Computed values

## AuPtNi3Sc (R3m, no. 160)
DFT-LDA results
remark: doubtful: it includes the strain energy of another functional's geometry
ΔHf: -0.5 eV/atom

## IrTiSi (Pnma, no. 62), Sc(Ti), substitution level 1/8
PET-OMat-S (machine-learned potential) results
substitution energy E_sub: -0.3 eV

## Mn2NbZr (Fm-3m, no. 225), (110) slab, 8.7 Å slab
r2SCAN meta-GGA results
DOS within ~0.2 eV of EF: 0.863 states/eV per atom
spin polarization near the Fermi level: -17.25 %
maximum local spin moment: 3.490 μ_B

## PdCo, slab model of the (10-10) surface, t_film ≈ 9 Å, surface ∥ parent {211}_cubic, outermost Pd → Ir
r2SCAN meta-GGA results
magnetic moment: 1.2 μ_B/atom

## ordered Cd0.125Hg0.875Te (Cm, no. 8), Se(Te) (site 3 of 8), substitution level 1/24
CAM-B3LYP results
calculated widest gap in the density of states around EF: 2.045 eV
calculated energy gap between occupied and unoccupied states: 2.045 eV

## vanadyl phosphate (P4/nmm, no. 129)
DFT-LDA results
remark: doubtful: it relaxed to a cell whose proportions differ from the given one's by over 8%
calculated Eg^dir: 1.683 eV

## ordered ZrIBr0.75Cl0.25 (P1, no. 1)
PET-OMat-S+D3(BJ) (machine-learned potential) results
V/N: 28 Å³ per atom

## Ag2InGaTe4 (I-42m), (100) surface, 12.5 Å film
WC results
IP: 4.5 eV

## alpha-gadolinium sesquisulfide, Se(S) (site 3 of 3), substitution level 1/24
DFT (PBEsol) results
substitution energy E_sub: 0.6 eV

## Au2Pt (P-3m1, no. 164), (10-10) slab, 12.2 Å slab
TM results
DOS within ~0.2 eV of EF: 0.491 states/eV per atom

## Cd2Si2As3P (C2)
r2SCAN meta-GGA results
ΔHf: -0.2 eV/atom

## Al5Ru6Ti (C2/m, no. 12), Cd(Al) (site 1 of 3), substitution level 1/15
r2SCAN meta-GGA results
cell length a: 4.264 Å
b: 12.75 Å
c: 6.016 Å
mean dopant–neighbour distance over the 8 closest atoms: 2.666 Å
volume change per atom: 1.276 %

## ordered In0.4Ga0.6As0.2Sb0.8 (Imm2, no. 44), (010) slab, 8.8 Å slab
r2SCAN+D4 results
IP: 4.7 eV

## rock-salt indium arsenide (Fm-3m, no. 225), (110) slab, 16.0 Å slab
r2SCAN+SOC results
DOS within ~0.2 eV of EF: 0.528 states/eV per atom

## ordered Zr0.5Ti0.5As (P63mc, no. 186), (11-20) slab, 9.2 Å slab
GAM results
WF: 3.9 eV

## Ru2Ca2O7 (Imma, no. 74), Ir(Ru) (site 1 of 2), substitution level 1/8
r2SCAN meta-GGA results
remark: doubtful: the cell isn't fully relaxed
DOS within ~0.4 eV of EF: 0.227 states/eV per atom
spin polarization near the Fermi level: -14.79 %
net μ_spin per cell: 2.107 μ_B
maximum local spin moment: 1.680 μ_B